At the optB88-vdW level, SrCF (space group #12) shows a theoretical widest gap in the density of states around E_F of 3.612 eV and a theoretical electronic gap between occupied and empty levels of 3.612 eV.

At the hybrid DFT (HSE06) level, Al3Mo5 (space group #15) shows an average DOS within approximately ±0.4 eV of the Fermi level of 0.435 states/eV per atom.

According to DFT (PBEsol), La4N2SSe2 (space group C2/m) (remark: doubtful) has a mean clamped-ion dielectric constant of 8.132 and a mean long-wavelength refractive index of 2.852.

According to DFT (r2SCAN), the (10-10) NaRb2P surface (space group #194) (9.1 Å film) has a surface formation energy of 0.37 J m⁻².

According to DFT (PBEsol), P substituting for O in Sr2GaTaO6 (space group Fm-3m) (1 in 18) (remark: doubtful: the cell isn't fully relaxed) has a ΔE_sub of 7.24 eV.

At the DFT (r2SCAN) level, Se substituting for O in MgAl2O4 spinel (space group Fd-3m) (1 in 32) shows a lattice constant a of 8.159 Å, an average bond length at the dopant site (4 nearest neighbors) of 2.359 Å and an atomic volume change ΔΩ/Ω_0 of 2.797 %.

According to MS2, the (11-20) NiAs-type magnesium selenide surface (11.5 Å film) (remark: doubtful: it includes the strain energy of another functional's geometry) has a surface formation energy of 0.65 J m⁻².

At the DFT (PBEsol) level, the (110) surface of Zr2FePd (space group P4/mmm) (9.0 Å film) shows a work function of 3.91 eV.

At the DFT (PBEsol) level, NbTl3S4 (space group #217) shows a theoretical widest gap in the density of states around E_F of 2.264 eV and a theoretical electronic gap between occupied and empty levels of 2.264 eV. When it is measured, the optical gap is 2.5 eV (optical transmittance edge).

According to DFT-LDA, the (111) antifluorite magnesium germanide surface (14.7 Å film) (remark: doubtful: it includes the strain energy of another functional's geometry) has a surface formation energy of 0.70 J m⁻².

According to r2SCAN+rVV10, the (11-20) Ni3Pt2Co2 surface (space group #166) (3.9 Å film) has an average DOS within approximately ±0.2 eV of the Fermi level of 0.941 states/eV per atom and a largest atomic spin magnetic moment of 2.185 μB.

At the DFT (PBEsol) level, SnAgNaBeSe4 (space group #82) shows a heat of formation of -0.49 eV/atom.